compound; case; method; d_min(N_ads-W_surf) [angstrom]
NH₃ on clean W(110); undissociated, 0.88 molecules/nm²; rev-vdW-DF2; 2.28